First-principles data

Q: What does RPBE ΔSCF on r²SCAN+rVV10 geometries give for a surface Mo atom (bonded to O and 10 Mo, and to S of the adsorbate; 1.1 Å below the adsorbate-free surface's top heavy atom) beside reacted EtSH (split into C2H5S (on Mo) and H (on Mo)) on O(2×1)/Mo(110) with threefold-hollow adsorption at θ_O = 0.5 (adsorbate coverage of 0.89 per nm²) (remark: its lab check passed, but had no case like this; other products may be lower)?
A: The Fermi-referenced Mo 3d5/2 XPS binding energy calibrated to a single measured peak is 228.07 eV and the Mo 3d5/2 BE shift from the substrate signal is 0.17 eV.